First-principles data

Q: What does PBEsol+U give for Ba3O9SnTi2 (P4/mmm)?
A: The electron band mass is 0.50 m₀.